PET-OMAD-S+D3(BJ) (machine-learned potential) predicts that a (100)-oriented surface of lithium tetraselenophosphate in I-42m, no. 121 (11.9 Å thick) has a γ_surf of 0.62 J m-2. GGA-PBEsol gives a (110)-oriented surface of GeMoSi in I4mm, no. 107 (11.5 Å thick) a γ_surf of 2.19 J m-2. MACE-MPA-0 (machine-learned potential) predicts that a (010)-oriented surface of ordered NiGe0.5Si0.5 in Pmn2_1, no. 31 (16.0 Å thick) has a γ_surf of 1.49 J m-2. DFT-LDA predicts that a (110)-oriented surface of FeMn in P4/mmm, no. 123 (8.6 Å thick) (remark: doubtful) has a γ_surf of 4.22 J m-2. PET-OMAD-S (machine-learned potential) predicts that a (0001)-oriented surface of α-quartz germanium dioxide (13.3 Å thick) has a γ_surf of 0.65 J m-2. GGA-PBEsol gives a (001)-oriented surface of rock-salt lanthanum monoselenide in Fm-3m, no. 225 (18.3 Å thick) (remark: doubtful: it includes the strain energy of another functional's geometry) a γ_surf of 0.59 J m-2. r²SCAN predicts that a (11-20)-oriented surface of AsCV2 MAX phase (4.6 Å thick) has a γ_surf of 2.30 J m-2. PET-OMat-S (machine-learned potential) gives a (010)-oriented surface of CdHgTe3Zn in Imm2, no. 44 (6.7 Å thick) a γ_surf of 0.18 J m-2. PET-MAD-S 1.6 (machine-learned potential) gives a (11-20)-oriented surface of BeCdHgSe3 in P3m1, no. 156 (8.1 Å thick) a γ_surf of 0.17 J m-2. r²SCAN predicts that a (110)-oriented surface of zinc-blende gallium phosphide (11.7 Å thick) has a γ_surf of 0.90 J m-2. In experiments on it, the surface energy is 1.9 J/m² (zinc-blende, (110) face). PET-MAD-S 1.6 (machine-learned potential) predicts that a (010)-oriented surface of ordered WGe0.5Si1.5 in Amm2, no. 38 (6.9 Å thick) has a γ_surf of 2.04 J m-2. optB86b-vdW gives a (010)-oriented surface of Mg2S3Sn in Immm, no. 71 (5.5 Å thick) (remark: doubtful: it includes the strain energy of another functional's geometry) a γ_surf of 0.33 J m-2. AM05 gives a (111)-oriented surface of nickel disilicide in Fm-3m, no. 225 (12.6 Å thick) (remark: doubtful: it includes the strain energy of another functional's geometry) a γ_surf of 1.18 J m-2. GGA-PBEsol predicts that a (11-20)-oriented surface of CdPb in P-6m2, no. 187 (6.8 Å thick) has a γ_surf of 0.31 J m-2. GGA-PBE predicts that the (001) surface of monoclinic AlNbO4 in C2/m (12.4 Å film) has a γ_surf of 0.67 J m-2. GGA-PBE gives a (11-20)-oriented surface of WC-type niobium nitride (8.8 Å thick) (remark: doubtful: it includes the strain energy of another functional's geometry) a γ_surf of 2.89 J m-2. PET-OMat-S (machine-learned potential) predicts that a (100)-oriented surface of BiPdSb in P-1, no. 2 (8.0 Å thick) has a γ_surf of 0.50 J m-2. GGA-PBEsol gives a (110)-oriented surface of aluminum nitride in F-43m, no. 216 (6.2 Å thick) a γ_surf of 2.40 J m-2. WC gives a (11-20)-oriented surface of barium sulfide in P6_3/mmc, no. 194 (10.9 Å thick) (remark: doubtful: it includes the strain energy of another functional's geometry) a γ_surf of 0.69 J m-2. r²SCAN predicts that a (010)-oriented surface of MoN2Ti3 in Imm2, no. 44 (8.3 Å thick) has a γ_surf of 2.00 J m-2. PW91 predicts that a (100)-oriented surface of ordered CoGe0.5Si0.5 in P2_1, no. 4 (13.6 Å thick) (remark: doubtful: it includes the strain energy of another functional's geometry) has a γ_surf of 1.57 J m-2. r²SCAN predicts that a (11-20)-oriented surface of zinc silicon nitride in P3m1, no. 156 (6.1 Å thick) has a γ_surf of 1.22 J m-2. GGA-PBE gives a (001)-oriented surface of Si4TiV in P2/c, no. 13 (8.7 Å thick) (remark: doubtful: it includes the strain energy of another functional's geometry) a γ_surf of 1.95 J m-2. GGA-PBE gives the (010) surface of Ti2PtNiSi2 in P21/m (3.7 Å film) (remark: doubtful: it includes the strain energy of another functional's geometry) a γ_surf of 2.14 J m-2. GGA-PBE predicts that a (110)-oriented surface of C2TaV in P4/mmm, no. 123 (8.7 Å thick) has a γ_surf of 1.32 J m-2. EAM (force field) predicts that a (11-20)-oriented surface of hcp iron in P6_3/mmc, no. 194 (6.1 Å thick) has a γ_surf of 1.71 J m-2. In experiments on Fe (phase not stated), the mean surface energy is 1.95 J/m² (solid-vapor surface). r²SCAN gives a (110)-oriented surface of magnesium oxide in Fm-3m, no. 225 (7.5 Å thick) (remark: doubtful: it includes the strain energy of another functional's geometry) a γ_surf of 2.49 J m-2. Measurements on MgO (Fm-3m) find a mean surface energy of 1.2 J/m² (298 K). GGA-PBE predicts that a (001)-oriented surface of Co3Cu2 in C2/m, no. 12 (7.9 Å thick) (remark: doubtful: it includes the strain energy of another functional's geometry) has a γ_surf of 2.36 J m-2. GGA-PBE gives a (11-20)-oriented surface of C3HfNbW2 in R3m, no. 160 (7.9 Å thick) a γ_surf of 2.88 J m-2. DFT-LDA gives a (10-10)-oriented surface of CN2Zr3 in P-3m1, no. 164 (11.3 Å thick) (remark: doubtful: it includes the strain energy of another functional's geometry) a γ_surf of 3.16 J m-2. DFT-LDA gives a (111)-oriented surface of cesium tin(IV) iodide double perovskite (7.0 Å thick) a γ_surf of 0.12 J m-2. DFT-LDA predicts that the (0001) surface of β-Ge3N4 in P63/m (4.6 Å film) has a γ_surf of 2.47 J m-2.